WC predicts that a sheet of Sc2Sn2S5 (on the lattice of Sc2Ge2S5) has a density of states within about 0.2 eV of the Fermi level of 0.128 states/eV per atom.

revTPSS predicts that trigonal C1 N2 Nb2 W1 (space group P3m1) (-1.6% [0001] uniaxial strain) has a density of states within about 0.2 eV of the Fermi level of 0.202 states/eV per atom.

rev-vdW-DF2 predicts that orthorhombic Mo1 S8 Sn2 W1 (space group Pmm2) ((100)-plane biaxial strain: -3%) has a density of states within about 0.4 eV of the Fermi level of 0.354 states/eV per atom.

PET-OMAD-S (machine-learned potential) predicts that PbTiO3 (space group R3m) (remark: doubtful: the cell is unstable against strain in DFT) has an elastic constant C11 of 239.2 GPa, an elastic constant C12 of 90.93 GPa, an elastic constant C13 of 55.20 GPa, an elastic constant C33 of 190.3 GPa and an elastic constant C44 of -35.13 GPa.